Q: What does PBEsol give for indium volume diffusion in crystalline fcc iridium (remark: the same calculation in r2SCAN missed its lab check)?
A: The excess energy of In on a substitutional site over the most favorable In configuration there is 0.00 eV and the relative energy of the substitutional In–vacancy pair on Ir sites, referenced to the most stable In state there is 1.52 eV.

Task: estimate the r2SCAN result for lattice diffusion of In in Ru (remark: this method missed its lab check).
Answer: excess energy of In on a substitutional site over the most favorable In configuration there 0.00 eV and relative energy of the substitutional In–vacancy pair on Ru sites, referenced to the most stable In state there 2.29 eV

Q: What does r2SCAN give for diffusion of In along the Rh(111)–α-quartz SiO$_{2}$(0001) coincidence boundary, SiO$_{2}$ being O-terminated (commensurate 13:4 interface supercell, rotated 13.9°, SiO$_{2}$ strained -1.5%/-1.5%) (remark: this method missed its lab check; an idealized interface)?
A: The excess energy of In on a substitutional site over the most favorable In configuration there is 0.00 eV and the relative energy of the substitutional In–vacancy pair on Rh sites, referenced to the most stable In state there is 0.18 eV.

Task: estimate the PBEsol result for In transport along the Σ11 (113)/[1$\bar{1}$0] symmetric tilt grain boundary in face-centred cubic Cu (remark: the same calculation in r2SCAN missed its lab check).
Answer: excess energy of In on a substitutional site over the most favorable In configuration there 0.00 eV and relative energy of the substitutional In–vacancy pair on Cu sites, referenced to the most stable In state there 0.54 eV